First-principles data

1. triclinic Ni5(PO4)4 (P-1, triclinic): r2SCAN total magnetic moment per atom 0.00 μB per atom
2. monoclinic CsSbSe2 (P2_1/c, monoclinic): an optimally tuned hybrid with spin-orbit coupling calculated band gap E_g 2.26 eV
3. monoclinic Y3GaTe2 (C2/m, monoclinic): r2SCAN E_form -1.33 eV atom⁻¹
4. orthorhombic Zr2Ni3 (Cmcm, orthorhombic): r2SCAN density 7.91 g/cm^3, energy above the lowest-energy combination of other phases 92 meV atom⁻¹, E_coh 5.43 eV atom⁻¹, D(E_F) 0.55 per eV per atom; vs observed: Zr2Ni3 (amorphous): density 7.81 g/cm³
5. monoclinic CsKSnS3 (C2/m, monoclinic): r2SCAN cell volume per atom 33.7 A^3/atom
6. tetragonal Hf2PdSb3 (P-4m2, tetragonal): r2SCAN E_form -0.54 eV atom⁻¹
7. tetragonal ordered Mg0.5Hg0.25Cd0.25Se (I-4, tetragonal), (110) face: r2SCAN+rVV10 semilocal ionisation potential IP = E_vac − E_V 6.20 eV, CBM depth below vacuum (semi-local functional) 4.59 eV
8. orthorhombic Cr2SnTeO8 (Cmmm, orthorhombic): HSE06 calculated minimum direct energy gap 3.19 eV, density 6.15 g/cm^3, energy above the lowest-energy combination of other phases 45 meV atom⁻¹
9. tetrarooseveltite (bismuth(III) arsenate): HSE06 total magnetic moment per atom 0.00 μB per atom
10. trigonal NaNiIO6 (P312, trigonal): r2SCAN+U+rVV10 cell volume per atom 11.9 A^3/atom
11. monoclinic TlLaP2Se6 (P2_1/c, monoclinic): r2SCAN rigidity modulus 11 GPa, elastic modulus 29 GPa
12. orthorhombic ordered CdSe0.8S0.2 (Imm2, orthorhombic): r2SCAN ion-clamped dielectric constant (r²SCAN) 6.31
13. tetragonal Ba16Sc7ZrMo8O48 (I4/mmm, tetragonal): r2SCAN+U rigidity modulus 91 GPa, elastic modulus 229 GPa
14. Zn2GeSiP4 (I-4), (100) surface: r2SCAN surface energy 1.05 J m-2
15. orthorhombic NiIrSi (Pnma, orthorhombic): OFR2 total magnetic moment per atom 0.00 μB per atom
16. orthorhombic zinc silicon nitride (ZnSiN2) (Pmc2_1, orthorhombic), (010) face: r2SCAN ionisation energy 5.21 eV
17. cubic Ti6Pd7Al16 (Fm-3m, cubic), (100) face: r2SCAN work function Φ 4.48 eV
18. CdAlAsSe (R3m): HSE06 calculated minimum direct energy gap 2.01 eV, calculated E_g (with SOC) 1.89 eV
19. fergusonite dysprosium orthoniobate, (010) face: the study of adsorption in HSE06 (starting from r2SCAN's structures) ΔE_ads(OH) at the HSE06 level 2.25 eV
20. cubic NaSrHfSbO6 (F-43m, cubic): DD-RSH-CAM with spin-orbit coupling calculated DD-RSH-CAM direct–fundamental gap difference E_g,dir − E_g 0.00 eV
21. NdHfSbO6 (P312), (11-22) surface: HSE06, as a correction to r2SCAN (remark: about 1.9 eV less on a face of like energy; 4f levels left out) electron affinity (EA) from the HSE06 hybrid functional 2.50 eV, ionisation energy calculated with HSE06 7.74 eV
22. monoclinic Na7Sr8Mn8SnH48 (Cm, monoclinic), (01-1) face: r2SCAN (remark: may be polar) surface energy 0.39 J m-2
23. hexagonal yttrium indate (YInO3) (P6_3cm, hexagonal): r2SCAN total magnetic moment per atom 0.00 μB per atom
24. CdGeN2 (I-42d): r2SCAN rigidity modulus 74 GPa, elastic modulus 193 GPa
25. FeCo7 (Fm-3m): r2SCAN E_form -0.01 eV atom⁻¹
26. Y2Ir2Ge (Immm), (001) surface: r2SCAN surface energy 1.19 J m-2
27. chalcopyrite CdSnP2 (I-42d): HSE06 total magnetic moment per atom 0.00 μB per atom
28. monoclinic Ti3W (P2_1/m, monoclinic): r2SCAN rigidity modulus 48 GPa, elastic modulus 128 GPa
29. orthorhombic La3Si2O (Cmmm, orthorhombic), (010) face: r2SCAN+rVV10 work function Φ 2.51 eV
30. CsYZnTe3 (Cmcm), (010) surface: r2SCAN+rVV10 surface energy 0.31 J m-2
31. SrRh3Zn2 (P6/mmm): r2SCAN cell volume per atom 17.4 A^3/atom
32. trigonal TiMnAs2 (P-3m1, trigonal), (01-11) face: r2SCAN surface energy 1.10 J m-2